PBEsol gives MgTaVO6 (Cm) a direction-averaged optical dielectric constant of 4.888 and a mean long-wavelength refractive index of 2.211.

HSEsol predicts that Pt substituting for Ag in PdAu4Ag4 (I4/mmm) (1 in 12) has a DOS near E_F (about ±0.4 eV) of 0.234 states/eV per atom.

HISS predicts that the (100) facet of ordered InP0.4As0.6 (I-4m2) (t_film = 8.5 Å) has an ionization potential of 5.64 eV.

r2SCAN gives a neutral Sn vacancy in Ba4Sn2Bi5 (P-1) (33-atom cell, from the pure elements) a formation enthalpy of 0.37 eV.